Simulation summary

CdIn2GeN4 (I-42m)
functional: HSE06 with spin-orbit coupling
E_g (HSE06+SOC): 1.16 eV
HSE06 spin splitting at the valence band maximum: 0.000 meV
HSE06 k-linear spin-splitting coefficient at the VBM: 0.04 eV Å
Rashba contribution to the spin texture at the valence band edge (HSE06): 0.00 %
HSE06 spin splitting at the conduction band minimum: 0.000 meV
HSE06 k-linear spin-splitting coefficient at the CBM: 0.02 eV Å